{"formula": "L10 IrMn", "xc": "rSCAN", "theoretical band gap [eV]": 0.0}
{"formula": "ScZrZn", "sg": "P4/nmm", "xc": "DFT-PBEsol", "volume [Å³/atom]": 20}
{"formula": "Sc2LuAlO6", "sg": "R-3", "xc": "DFT-r2SCAN", "density [g/cm³]": 5.609, "mean distance to the nearest neighbour [Å]": 1.985, "lattice constant a [Å]": 5.416, "lattice constant c [Å]": 13.56, "mean distance from the Sc site to its 3 nearest neighbours [Å]": 2.058}
{"formula": "Hg2Zn3SSe4", "sg": "R3m", "case": "+2.4% biaxial strain in the (11-20) plane", "xc": "DFT-r2SCAN", "remark": "without LO-TO splitting", "highest zone-center phonon frequency [cm-1]": 296}